Calculated properties

1. the reaction Mo(C2H5)F3* → Mo(C2H5)F2* + F* on Mo(110): rev-vdW-DF2 (remark: the saddle has no imaginary mode on a rigid slab) Mo-F distance in the transition state (breaking bond) 2.95 Å, net Bader charge on the adsorbate in the transition state -1.30 e, zero-point correction to the forward barrier -0.02 eV